Relaxed structures from a DFT study of interstitial F at the I2 stacking fault on (0001) in Os (P63/mmc)

They can include metastable forms and reference structures, such as a clean host or a free molecule. Learned potentials proposed many of the starting structures, and made any amorphous part.

A guest at one site (FOs144), relaxed in r2SCAN:
145
Lattice="8.2144 -4.7426 0 0 9.4852 0 -1.3691 -0.7904 25.9871" pbc="T T T"
Os 6.845 -3.953 2.101
Os 2.738 -1.579 2.101
Os 5.476 -1.581 2.102
Os 1.369 0.79 2.105
Os 4.107 0.79 2.103
Os 6.844 0.79 2.102
Os 0.001 3.16 2.101
Os 2.737 3.162 2.103
Os 5.475 3.161 2.101
Os 1.369 5.533 2.102
Os 4.106 5.532 2.102
Os 0 7.904 2.101
Os 4.104 -2.369 4.253
Os 6.849 -2.371 4.252
Os -0.001 -0.001 4.259
Os 2.739 -0.001 4.259
Os 5.477 0 4.258
Os 1.369 2.372 4.259
Os 4.108 2.371 4.26
Os 6.841 2.373 4.252
Os 0.001 4.739 4.253
Os 2.739 4.744 4.258
Os 5.476 4.738 4.252
Os 1.371 7.116 4.252
Os 6.837 -3.949 6.408
Os 2.739 -1.572 6.43
Os 5.48 -1.59 6.409
Os 1.372 0.792 6.419
Os 4.107 0.792 6.419
Os 6.857 0.794 6.409
Os 0.008 3.158 6.43
Os 2.739 3.161 6.419
Os 5.469 3.157 6.431
Os 1.363 5.541 6.409
Os 4.116 5.541 6.409
Os -0.001 7.895 6.408
Os -0.034 -0.02 8.518
Os 5.515 -0.021 8.521
Os 2.739 4.786 8.521
Os 4.114 -2.362 8.555
Os 6.853 -2.379 8.555
Os 2.739 0 8.578
Os 1.37 2.372 8.578
Os 4.11 2.372 8.578
Os 6.841 2.364 8.555
Os 0.012 4.743 8.555
Os 5.468 4.743 8.555
Os 1.366 7.124 8.555
Os 4.38 0.63 10.65
Os 2.736 3.478 10.65
Os 6.802 -3.98 10.733
Os 5.516 -1.606 10.734
Os 2.735 -1.544 10.74
Os 1.093 0.631 10.651
Os 6.882 0.762 10.734
Os 0.03 3.141 10.74
Os 5.441 3.141 10.739
Os 1.368 5.58 10.734
Os 4.101 5.579 10.734
Os -0.046 7.88 10.733
F 2.737 1.58 11.337
Os 5.48 -3.16 12.986
Os 1.388 -0.785 12.998
Os 4.093 -0.785 12.996
Os 6.872 -0.802 13.004
Os 0.014 1.594 12.998
Os 5.465 1.591 12.996
Os 1.367 3.937 12.996
Os 4.111 3.937 12.996
Os 6.823 3.939 13.006
Os 0.003 6.326 12.986
Os 2.741 6.352 13.004
Os 2.737 1.58 13.332
Os 4.105 -2.374 15.172
Os 6.843 -2.371 15.171
Os 2.736 -0.052 15.22
Os -0.008 -0.005 15.171
Os 5.48 -0.005 15.171
Os 1.323 2.395 15.22
Os 4.15 2.396 15.221
Os 6.843 2.372 15.171
Os -0.003 4.742 15.172
Os 2.736 4.748 15.171
Os 5.476 4.74 15.171
Os 1.368 7.111 15.171
Os 5.475 -3.163 17.314
Os 1.357 -0.797 17.322
Os 4.118 -0.796 17.322
Os 6.844 -0.791 17.318
Os -0.011 1.573 17.322
Os 2.736 1.579 17.335
Os 5.485 1.573 17.322
Os 1.37 3.964 17.322
Os 4.105 3.964 17.322
Os 6.845 3.952 17.317
Os -0.001 6.323 17.314
Os 2.737 6.323 17.318
Os 4.107 -2.373 19.48
Os 6.844 -2.371 19.48
Os -0.002 -0.001 19.487
Os 2.738 -0.004 19.48
Os 5.478 -0.002 19.485
Os 1.366 2.372 19.48
Os 4.11 2.373 19.48
Os 6.847 2.373 19.479
Os -0.002 4.743 19.48
Os 2.738 4.745 19.485
Os 5.479 4.743 19.479
Os 1.369 7.112 19.48
Os 5.476 -3.162 21.636
Os 1.369 -0.791 21.634
Os 4.108 -0.791 21.634
Os 6.846 -0.791 21.638
Os -0.001 1.581 21.634
Os 2.739 1.581 21.637
Os 5.477 1.581 21.633
Os 1.369 3.953 21.634
Os 4.108 3.952 21.633
Os 6.845 3.952 21.638
Os 0 6.323 21.636
Os 2.738 6.324 21.638
Os 4.107 -2.372 23.787
Os 6.845 -2.371 23.786
Os -0.001 -0.001 23.784
Os 2.739 0.001 23.782
Os 5.475 0 23.787
Os 1.37 2.371 23.782
Os 4.106 2.371 23.784
Os 6.845 2.371 23.786
Os 0 4.743 23.787
Os 2.737 4.742 23.787
Os 5.476 4.742 23.786
Os 1.369 7.113 23.786
Os 5.477 -3.162 25.938
Os 1.37 -0.789 25.937
Os 4.106 -0.79 25.94
Os 6.846 -0.791 25.939
Os 0.002 1.581 25.937
Os 2.738 1.58 25.943
Os 5.476 1.58 25.938
Os 1.369 3.951 25.94
Os 4.107 3.951 25.938
Os 6.846 3.952 25.942
Os 0 6.324 25.938
Os 2.738 6.324 25.939

A guest at one site (FOs144), relaxed in r2SCAN:
145
Lattice="8.2144 -4.7426 0 0 9.4852 0 -1.3691 -0.7904 25.9871" pbc="T T T"
Os 6.846 -3.954 2.112
Os 2.738 -1.581 2.112
Os 5.476 -1.581 2.112
Os 1.368 0.79 2.115
Os 4.106 0.789 2.111
Os 6.845 0.79 2.112
Os 0 3.161 2.112
Os 2.737 3.161 2.111
Os 5.477 3.162 2.113
Os 1.37 5.533 2.112
Os 4.107 5.532 2.112
Os -0.001 7.905 2.112
Os 4.108 -2.371 4.264
Os 6.845 -2.371 4.266
Os 0 0 4.265
Os 2.738 0 4.267
Os 5.476 0 4.265
Os 1.369 2.371 4.267
Os 4.106 2.37 4.266
Os 6.845 2.373 4.266
Os 0.001 4.743 4.264
Os 2.738 4.742 4.265
Os 5.478 4.741 4.266
Os 1.369 7.114 4.266
Os 6.85 -3.954 6.425
Os 2.742 -1.583 6.43
Os 5.48 -1.578 6.425
Os 1.367 0.789 6.425
Os 4.109 0.787 6.426
Os 6.842 0.792 6.423
Os 0 3.166 6.43
Os 2.736 3.165 6.426
Os 5.474 3.16 6.431
Os 1.374 5.534 6.425
Os 4.107 5.529 6.423
Os 0.001 7.909 6.425
Os 4.133 -2.386 8.553
Os 6.847 -2.37 8.561
Os 0.001 0 8.57
Os 2.741 0 8.56
Os 5.478 0.001 8.569
Os 1.371 2.373 8.56
Os 4.085 2.358 8.553
Os 6.847 2.371 8.56
Os 2.74 4.743 8.569
Os 5.478 4.744 8.56
Os 0 4.772 8.553
Os 1.372 7.114 8.561
Os 6.845 -3.958 10.745
Os 2.756 -1.589 10.677
Os 5.473 -1.571 10.721
Os 1.362 0.786 10.742
Os 4.113 0.776 10.721
Os 6.828 0.784 10.72
Os 0.002 3.181 10.677
Os 2.729 3.173 10.721
Os 5.466 3.156 10.677
Os 1.377 5.525 10.721
Os 4.093 5.521 10.72
Os -0.006 7.907 10.745
Os 1.664 -0.958 12.84
Os 0.003 1.92 12.84
Os 6.551 3.782 12.843
Os 5.516 -3.174 13.011
Os 4.161 -0.823 13.014
Os 6.852 -0.728 13.013
Os 2.71 1.564 13.013
Os 5.422 1.555 13.016
Os 4.058 3.918 13.016
Os 1.368 4.015 13.014
Os 2.796 6.298 13.013
Os 0.009 6.363 13.011
F 0 0 13.477
Os 4.121 -2.381 15.176
Os 6.867 -2.381 15.17
Os 2.717 -0.017 15.171
Os 5.474 -0.001 15.162
Os 1.344 2.361 15.171
Os 4.09 2.361 15.177
Os 6.84 2.394 15.17
Os 2.736 4.741 15.162
Os 5.494 4.726 15.17
Os -0.002 4.759 15.176
Os 1.371 7.137 15.17
Os -0.002 -0.001 15.486
Os 5.471 -3.16 17.331
Os 4.104 -0.796 17.314
Os 6.849 -0.791 17.315
Os 2.741 1.582 17.33
Os 5.471 1.584 17.315
Os 4.107 3.946 17.315
Os 1.363 3.952 17.314
Os 0 6.318 17.331
Os 2.74 6.326 17.315
Os 1.413 -0.817 17.382
Os -0.001 1.632 17.382
Os 6.799 3.925 17.381
Os 4.109 -2.372 19.493
Os 6.835 -2.365 19.497
Os 0 0 19.504
Os 2.749 0.005 19.496
Os 5.476 0 19.484
Os 1.379 2.378 19.496
Os 4.106 2.37 19.494
Os 6.843 2.358 19.496
Os 0 4.744 19.493
Os 2.738 4.742 19.484
Os 5.464 4.747 19.496
Os 1.369 7.101 19.497
Os 1.37 -0.791 21.643
Os 4.11 -0.791 21.647
Os 6.845 -0.789 21.646
Os 0 1.582 21.643
Os 5.475 1.58 21.647
Os 1.37 3.954 21.647
Os 4.106 3.951 21.647
Os 6.844 3.951 21.643
Os 2.74 6.322 21.646
Os 5.477 -3.162 21.653
Os 2.738 1.581 21.653
Os 0 6.324 21.653
Os 4.106 -2.371 23.798
Os 6.846 -2.37 23.796
Os 0 0 23.806
Os 2.738 -0.001 23.797
Os 5.477 0 23.795
Os 1.368 2.371 23.797
Os 4.108 2.372 23.798
Os 6.844 2.372 23.797
Os 0 4.741 23.798
Os 2.738 4.743 23.795
Os 5.476 4.74 23.797
Os 1.37 7.114 23.796
Os 1.369 -0.791 25.949
Os 0 1.581 25.949
Os 2.739 1.581 25.95
Os 6.845 3.952 25.95
Os 5.477 -3.161 25.95
Os 4.108 -0.79 25.951
Os 6.845 -0.79 25.95
Os 5.476 1.581 25.951
Os 1.37 3.952 25.951
Os 4.107 3.951 25.951
Os 0.001 6.323 25.95
Os 2.739 6.323 25.95

A guest at one site (FOs144), relaxed in r2SCAN:
145
Lattice="8.2144 -4.7426 0 0 9.4852 0 -1.3691 -0.7904 25.9871" pbc="T T T"
Os 6.828 -3.943 2.089
Os 2.736 -1.6 2.089
Os 5.478 -1.584 2.097
Os 1.368 0.79 2.087
Os 4.123 0.8 2.088
Os 6.845 0.79 2.103
Os -0.018 3.169 2.089
Os 2.754 3.17 2.088
Os 5.473 3.159 2.096
Os 1.368 5.535 2.097
Os 4.107 5.532 2.103
Os -0.001 7.884 2.089
Os -0.069 -0.04 4.177
Os 2.806 -0.04 4.176
Os 1.369 2.449 4.176
Os 4.114 -2.368 4.268
Os 6.839 -2.368 4.259
Os 5.475 -0.009 4.267
Os 4.113 2.374 4.259
Os 6.837 2.374 4.268
Os 0.007 4.746 4.268
Os 2.73 4.746 4.267
Os 5.475 4.734 4.268
Os 1.369 7.106 4.259
Os 1.369 0.79 6.008
Os 6.859 -3.964 6.426
Os 2.742 -1.562 6.425
Os 5.486 -1.587 6.443
Os 4.094 0.778 6.426
Os 0.018 3.155 6.425
Os 2.721 3.156 6.426
Os 5.467 3.156 6.442
Os 1.369 5.544 6.443
Os -0.003 7.922 6.426
Os 6.844 0.791 6.452
Os 4.107 5.532 6.452
F 1.372 0.792 7.951
Os 4.121 -2.385 8.602
Os 6.882 -2.39 8.592
Os 5.496 -0.003 8.601
Os 4.075 2.352 8.593
Os 6.834 2.36 8.601
Os 5.461 4.738 8.601
Os -0.005 4.76 8.602
Os 2.746 4.761 8.601
Os 1.372 7.154 8.592
Os -0.217 -0.125 8.749
Os 2.959 -0.126 8.75
Os 1.371 2.625 8.75
Os 6.813 -3.913 10.815
Os 2.711 -1.627 10.813
Os 5.504 -1.602 10.792
Os 1.369 0.79 10.779
Os 4.128 0.831 10.816
Os 6.845 0.79 10.781
Os 5.442 3.142 10.792
Os -0.054 3.161 10.813
Os 2.784 3.159 10.816
Os 4.107 5.532 10.781
Os 1.365 5.567 10.792
Os 0.018 7.856 10.815
Os 5.459 -3.163 13.038
Os 1.368 -0.779 13.026
Os 4.113 -0.787 13.036
Os 6.84 -0.767 13.038
Os 0.01 1.574 13.026
Os 2.734 1.578 13.025
Os 5.499 1.576 13.039
Os 1.375 3.955 13.036
Os 4.115 3.973 13.039
Os 6.854 3.957 13.036
Os -0.01 6.309 13.038
Os 2.756 6.306 13.038
Os 4.106 -2.37 15.195
Os 6.844 -2.372 15.189
Os -0.001 -0.001 15.189
Os 2.736 -0.002 15.19
Os 5.472 -0.002 15.195
Os 1.367 2.37 15.19
Os 4.107 2.371 15.188
Os 6.844 2.373 15.195
Os 0.001 4.74 15.195
Os 2.735 4.74 15.195
Os 5.477 4.74 15.195
Os 1.368 7.113 15.189
Os 5.477 -3.162 17.32
Os 1.369 -0.792 17.32
Os 4.105 -0.791 17.327
Os 6.845 -0.792 17.322
Os -0.001 1.581 17.32
Os 2.738 1.58 17.319
Os 5.475 1.582 17.322
Os 1.368 3.95 17.327
Os 4.107 3.95 17.322
Os 6.847 3.953 17.324
Os 0.001 6.324 17.32
Os 2.737 6.323 17.322
Os 4.108 -2.372 19.481
Os 6.847 -2.372 19.483
Os 0.001 0 19.476
Os 2.738 0 19.48
Os 5.477 0 19.48
Os 1.369 2.37 19.48
Os 4.108 2.372 19.482
Os 6.846 2.372 19.481
Os 0 4.743 19.481
Os 2.738 4.743 19.48
Os 5.477 4.742 19.481
Os 1.37 7.115 19.483
Os 5.477 -3.162 21.633
Os 1.369 -0.79 21.636
Os 4.108 -0.79 21.632
Os 6.846 -0.789 21.632
Os 0.001 1.58 21.636
Os 2.739 1.581 21.633
Os 5.477 1.581 21.632
Os 1.37 3.952 21.632
Os 4.108 3.952 21.632
Os 6.847 3.953 21.637
Os 0.001 6.324 21.633
Os 2.739 6.323 21.632
Os 4.106 -2.371 23.777
Os 6.845 -2.371 23.78
Os 0 0 23.775
Os 2.738 -0.001 23.779
Os 5.477 0 23.779
Os 1.369 2.371 23.779
Os 4.108 2.372 23.777
Os 6.844 2.371 23.78
Os 0 4.741 23.777
Os 2.738 4.742 23.779
Os 5.475 4.741 23.78
Os 1.37 7.113 23.78
Os 5.475 -3.161 25.921
Os 1.372 -0.793 25.935
Os 4.11 -0.792 25.93
Os 6.845 -0.787 25.93
Os 0 1.584 25.935
Os 2.738 1.581 25.921
Os 5.473 1.579 25.93
Os 1.369 3.955 25.93
Os 4.104 3.95 25.93
Os 6.843 3.95 25.935
Os 0 6.322 25.921
Os 2.741 6.321 25.93

A guest at one site (FOs144), relaxed in r2SCAN:
145
Lattice="8.2144 -4.7426 0 0 9.4852 0 -1.3691 -0.7904 25.9871" pbc="T T T"
Os 4.107 2.371 0.392
Os 6.853 -3.955 2.125
Os 2.744 -1.586 2.126
Os 5.47 -1.586 2.125
Os 1.363 0.787 2.133
Os 6.85 0.787 2.133
Os -0.002 3.169 2.126
Os 1.362 5.53 2.125
Os 4.107 5.539 2.133
Os 0.001 7.912 2.125
Os 4.107 0.712 2.218
Os 2.67 3.201 2.218
Os 5.544 3.201 2.218
Os 4.107 -2.374 4.298
Os 6.845 -2.372 4.29
Os 0.002 0.001 4.3
Os 2.72 -0.009 4.306
Os 5.494 -0.008 4.307
Os 1.352 2.361 4.306
Os 4.107 2.371 4.31
Os 6.861 2.361 4.306
Os -0.003 4.744 4.298
Os 2.74 4.762 4.307
Os 5.475 4.762 4.306
Os 1.368 7.114 4.29
Os 6.849 -3.95 6.463
Os 2.739 -1.583 6.464
Os 5.477 -1.584 6.463
Os 1.369 0.791 6.472
Os 4.108 0.788 6.459
Os 6.847 0.79 6.472
Os -0.002 3.164 6.464
Os 2.736 3.164 6.459
Os 5.48 3.164 6.459
Os 1.367 5.536 6.463
Os 4.108 5.535 6.472
Os 0.003 7.906 6.463
Os 4.108 -2.369 8.598
Os 6.846 -2.37 8.594
Os -0.001 0 8.598
Os 2.739 0 8.594
Os 5.476 0 8.595
Os 1.369 2.373 8.594
Os 4.108 2.372 8.595
Os 6.847 2.373 8.594
Os 0.002 4.743 8.598
Os 2.737 4.743 8.595
Os 5.478 4.744 8.594
Os 1.37 7.115 8.594
Os 6.842 -3.951 10.748
Os 2.732 -1.584 10.75
Os 5.476 -1.585 10.748
Os 1.365 0.788 10.747
Os 4.104 0.792 10.74
Os 6.84 0.788 10.746
Os -0.006 3.159 10.75
Os 2.738 3.159 10.74
Os 5.469 3.158 10.742
Os 1.365 5.536 10.748
Os 4.103 5.53 10.746
Os -0.001 7.901 10.748
Os 5.479 -3.16 12.992
Os 1.374 -0.786 12.993
Os 4.109 -0.789 12.993
Os 6.851 -0.789 12.99
Os 0.006 1.583 12.993
Os 2.741 1.583 12.996
Os 5.479 1.584 12.992
Os 1.37 3.953 12.993
Os 4.111 3.954 12.992
Os 6.846 3.953 12.99
Os 0.003 6.326 12.992
Os 2.742 6.328 12.99
Os 4.106 -2.371 15.141
Os 6.844 -2.372 15.142
Os -0.001 0 15.145
Os 2.737 0.001 15.142
Os 5.474 0.001 15.145
Os 1.369 2.371 15.142
Os 4.105 2.37 15.142
Os 6.843 2.371 15.141
Os -0.001 4.742 15.141
Os 2.737 4.741 15.145
Os 5.475 4.741 15.141
Os 1.368 7.113 15.142
Os 5.475 -3.162 17.275
Os 1.371 -0.789 17.273
Os 4.103 -0.79 17.274
Os 6.846 -0.791 17.272
Os 0.002 1.583 17.273
Os 2.737 1.581 17.282
Os 5.473 1.583 17.274
Os 1.367 3.949 17.274
Os 4.107 3.949 17.274
Os 6.842 3.951 17.272
Os -0.002 6.323 17.275
Os 2.737 6.325 17.272
Os 4.108 -2.377 19.433
Os 6.84 -2.369 19.434
Os 0 0 19.429
Os 5.475 0 19.43
Os 6.851 2.374 19.432
Os -0.005 4.747 19.433
Os 2.738 4.742 19.43
Os 5.481 4.747 19.432
Os 1.368 7.108 19.434
Os 2.738 -0.004 19.452
Os 1.366 2.373 19.452
Os 4.11 2.373 19.453
Os 5.476 -3.162 21.605
Os 1.344 -0.813 21.567
Os 4.133 -0.812 21.568
Os 6.829 -0.781 21.587
Os -0.032 1.571 21.567
Os 2.738 1.581 21.608
Os 5.509 1.57 21.568
Os 1.363 3.986 21.568
Os 4.114 3.986 21.568
Os 6.862 3.962 21.587
Os 0 6.324 21.605
Os 2.738 6.305 21.587
Os 2.737 -0.249 23.638
Os 1.152 2.495 23.638
Os 4.324 2.497 23.639
Os 4.109 -2.386 23.769
Os 6.831 -2.365 23.77
Os 0.034 0.02 23.776
Os 5.442 0.02 23.777
Os 6.859 2.378 23.769
Os 2.738 4.704 23.777
Os -0.012 4.752 23.769
Os 5.489 4.752 23.769
Os 1.367 7.099 23.77
F 2.739 1.582 24.441
Os 5.477 -3.162 25.942
Os -1.359 -0.784 25.95
Os 6.836 -0.784 25.949
Os 0 6.325 25.942
Os 2.739 6.313 25.949
Os 1.386 -0.786 25.965
Os 4.091 -0.785 25.966
Os 0.012 1.593 25.965
Os 5.464 1.593 25.966
Os 1.365 3.935 25.966
Os 4.112 3.936 25.966

A guest at one site (FOs144), relaxed in r2SCAN:
145
Lattice="8.2144 -4.7426 0 0 9.4852 0 -1.3691 -0.7904 25.9871" pbc="T T T"
Os 2.737 -0.302 0.056
Os 1.107 2.521 0.056
Os 4.369 2.522 0.056
Os 6.851 -3.946 2.138
Os 5.465 -1.579 2.138
Os 1.357 0.783 2.133
Os 4.117 0.783 2.133
Os 6.837 0.797 2.137
Os 2.737 3.174 2.133
Os 1.365 5.523 2.138
Os 4.109 5.523 2.137
Os 0.008 7.907 2.138
Os 2.737 -1.63 2.182
Os -0.043 3.186 2.182
Os 5.516 3.185 2.182
Os 4.113 -2.377 4.3
Os 6.836 -2.375 4.3
Os 0.002 0.001 4.287
Os 2.737 -0.001 4.287
Os 5.472 0.002 4.286
Os 1.367 2.371 4.287
Os 4.107 2.371 4.287
Os 6.852 2.367 4.301
Os 2.737 4.739 4.286
Os -0.002 4.751 4.3
Os 5.476 4.751 4.301
Os 1.361 7.108 4.3
Os 6.85 -3.953 6.464
Os 2.738 -1.581 6.461
Os 5.475 -1.577 6.464
Os 1.369 0.791 6.458
Os 4.107 0.79 6.458
Os 6.842 0.79 6.464
Os 0 3.161 6.461
Os 2.738 3.162 6.458
Os 5.476 3.162 6.461
Os 1.372 5.53 6.464
Os 4.105 5.531 6.464
Os 0.001 7.909 6.464
Os 4.107 -2.371 8.597
Os 6.845 -2.37 8.597
Os 0.002 0.001 8.598
Os 2.738 0 8.597
Os 5.476 0.002 8.598
Os 1.369 2.372 8.597
Os 4.108 2.372 8.595
Os 6.846 2.372 8.597
Os 0 4.743 8.597
Os 2.739 4.741 8.598
Os 5.477 4.743 8.597
Os 1.37 7.114 8.597
Os 2.735 -1.581 10.749
Os 1.364 0.788 10.748
Os 4.104 0.788 10.748
Os -0.002 3.159 10.749
Os 2.735 3.16 10.748
Os 5.47 3.158 10.749
Os 6.842 -3.953 10.75
Os 5.471 -1.584 10.751
Os 6.84 0.789 10.752
Os 1.363 5.53 10.751
Os 4.103 5.53 10.752
Os -0.002 7.901 10.75
Os 5.48 -3.16 13
Os 1.372 -0.788 13.004
Os 4.11 -0.789 13.001
Os 6.849 -0.786 13.001
Os 0.003 1.582 13.004
Os 2.742 1.583 13.003
Os 5.481 1.583 13
Os 1.371 3.954 13.001
Os 4.111 3.955 13
Os 6.849 3.955 13.002
Os 0.003 6.326 13
Os 2.743 6.325 13.001
Os 4.106 -2.372 15.156
Os 6.845 -2.372 15.156
Os -0.001 0 15.155
Os 2.738 -0.001 15.154
Os 5.475 0 15.156
Os 1.368 2.371 15.154
Os 4.106 2.371 15.156
Os 6.844 2.371 15.156
Os -0.001 4.742 15.156
Os 2.737 4.742 15.156
Os 5.475 4.742 15.156
Os 1.368 7.114 15.156
Os 5.476 -3.161 17.287
Os 1.369 -0.793 17.289
Os 4.107 -0.79 17.288
Os 6.844 -0.791 17.287
Os -0.002 1.582 17.289
Os 2.739 1.581 17.29
Os 5.476 1.582 17.287
Os 1.369 3.952 17.288
Os 4.107 3.951 17.287
Os 6.845 3.952 17.288
Os 0 6.323 17.287
Os 2.737 6.323 17.287
Os 4.106 -2.37 19.457
Os 6.845 -2.37 19.458
Os 0.002 0.001 19.455
Os 2.738 0.001 19.454
Os 5.476 0.002 19.458
Os 1.37 2.371 19.454
Os 4.109 2.373 19.457
Os 6.848 2.373 19.457
Os 0 4.741 19.457
Os 2.74 4.742 19.458
Os 5.479 4.744 19.457
Os 1.37 7.113 19.458
Os 5.473 -3.158 21.612
Os 1.37 -0.803 21.61
Os 4.113 -0.792 21.608
Os 6.841 -0.788 21.612
Os -0.01 1.588 21.61
Os 2.75 1.588 21.61
Os 5.481 1.585 21.612
Os 1.37 3.958 21.608
Os 4.113 3.955 21.612
Os 6.842 3.95 21.608
Os 0.002 6.318 21.612
Os 2.738 6.318 21.612
Os -0.045 -0.026 23.689
Os 2.783 -0.026 23.688
Os 1.369 2.423 23.688
Os 4.099 -2.365 23.77
Os 6.832 -2.364 23.754
Os 5.467 0.005 23.771
Os 4.121 2.379 23.754
Os 6.853 2.377 23.769
Os 0.001 4.733 23.77
Os 2.737 4.733 23.771
Os 5.485 4.747 23.769
Os 1.369 7.099 23.754
F 1.369 0.791 25.621
Os 5.446 -3.129 25.946
Os 4.088 -0.78 25.95
Os 6.802 -0.782 25.947
Os 5.506 1.613 25.945
Os 1.369 3.931 25.95
Os 4.15 3.962 25.945
Os 0.013 6.282 25.946
Os 2.724 6.282 25.947
Os -1.351 -0.78 25.951
